Computed values

| compound | symmetry | case | functional | result | experiment |
|---|---|---|---|---|---|
| Mg2Hg2SeTe3 | P3m1 | - | HSE | theoretical energy gap 0.58 eV | - |
| rhombohedral Zr₂Ti₂Ru₃N₇ | R3m, no. 160 | - | GGA-PBEsol | electronic density of states near the Fermi level (within about 0.4 eV) 0.362 states/eV per atom | - |
| trigonal Ti₂SnSe₆ | P3̄1m, no. 162 | at 1 GPa | LDA | electronic density of states near the Fermi level (within about 0.2 eV) 0.383 states/eV per atom | - |
| beta-Nb₂C | P3̄1m, no. 162 | +1.12% shear strain between [11-20] and [1-100] | HSE | theoretical energy gap 0.00 eV | unstrained NbC0.5 (alloy, orthorhombic): band gap 0 eV (a metal, no gap) |